{"formula": "PbZnSSe", "sg": "Pmm2", "xc": "PET-OMAD-S (machine-learned potential)", "formation energy per atom [eV/atom]": -0.42}
{"formula": "ordered Cd0.5Hg0.5S0.5Se0.5", "sg": "#156", "xc": "MACE-MPA-0 (machine-learned potential)", "elastic constant C44 [GPa]": 11.23, "ν (Hill average)": 0.364, "longitudinal sound speed in the polycrystalline material [km/s]": 3.128, "isotropic aggregate VS [km/s]": 1.445, "θD from the mean sound velocity [K]": 158.4}
{"formula": "ordered Mg0.5Cd0.5In2O4", "sg": "#216", "xc": "GGA-PBEsol", "ν (Hill average)": 0.338, "longitudinal sound speed in the polycrystalline material [km/s]": 5.711, "isotropic aggregate VS [km/s]": 2.824, "θD from the mean sound velocity [K]": 397.2}
{"formula": "ordered ZnSn0.5Si0.5O3", "sg": "#146", "xc": "rigid-ion Morse (force field)", "elastic constant C44 [GPa]": 41.58, "ν (Hill average)": 0.313, "longitudinal sound speed in the polycrystalline material [km/s]": 6.381, "isotropic aggregate VS [km/s]": 3.327, "θD from the mean sound velocity [K]": 512.3}